First-principles data

GaN8ScY6 [P2/m], -1.2% biaxial strain in the (001) plane | PBEsol | lattice parameter along the a axis 5.795 Å | unit cell dimension b 3.307 Å | length of lattice vector c 11.09 Å | crystallographic density Dx 6.019 g cm⁻³ | nearest-neighbor distance averaged over all atoms 2.322 Å | shortest N–neighbor distance in the first coordination shell 2.226 Å
Ba2LiO4Sb [P4/mmm] | SevenNet-0 (machine-learned potential) | lowest zone-center optical phonon frequency (negative if imaginary) -74.80 cm-1
Al2CoRu [P4/mmm] | PBE (remark: doubtful: it includes the strain energy of another functional's geometry) | ΔHf -0.58 eV atom⁻¹
FeMnCuNi [Pmmm] | MACE-MPA-0 (machine-learned potential) (remark: not the ground state) | volume 12.0 Å3/atom